DFT results

crystal, symmetry, system, experiment, method, result
Ge3Hf3N8, P-6, -, -, GGA-PBEsol, computed smallest direct gap 1.583 eV
CaTiO3 (calcium titanium trioxide), R3m, -, "CaTiO3 (orthorhombic perovskite, Pnma): band gap = 3.46 eV", PBE0, computed E_gap 4.57 eV
K3P, P63/mmc, +1.8% shear strain between [1-100] and [0001], -, LDA, me* 0.14 mₑ
α-elemental iron, -, -, saturation moment per atom = 2.2 μB (bcc), r²SCAN, net spin moment 2.65 μB per atom
TaWZrC3, P3m1, cell parameters taken from TiWTaC3, -, GGA-PBE, average DOS within approximately ±0.2 eV of the Fermi level 0.312 states/eV per atom
SrSi2, P4132, +1.5% biaxial strain in the (001) plane, -, GGA-PBEsol, strain energy 2.309 meV atom⁻¹; mean in-plane stress σ∥ (positive = tensile) 1.170 GPa
Ni2CrB3, Amm2, -, -, GGA-PBEsol, average volume per atom 8.0 Å³ per atom
Bi2MnTe4, -, "nanosheet, isotropic in-plane strain of +1%", -, RPBE, maximum local spin moment 4.152 Bohr magnetons